Simulation summary

[PBE] Fe4Cs4O7Cl2 [P-3]: maximum local magnetic moment = 3.14 μ_B, J_s = 0.00 T, energy of the lowest non-ferromagnetic order relative to the ferromagnetic state = -669 meV per magnetic atom
[r²SCAN] Gd2CCl [R-3m]: maximum local magnetic moment = 7.02 μ_B, J_s = 2.10 T, absolute spin polarisation at the Fermi level = 15 %, energy of the lowest non-ferromagnetic order relative to the ferromagnetic state = 2 meV per magnetic atom
[r²SCAN+U] MoCoNaCl6 [P312]: maximum local magnetic moment = 2.68 μ_B, J_s = 0.00 T, energy of the lowest non-ferromagnetic order relative to the ferromagnetic state = -5.5 meV per magnetic atom
[r²SCAN] CaGeIrO6 [P312] (remark: the magnetic order is undecided): maximum local magnetic moment = 1.07 μ_B, J_s = 0.00 T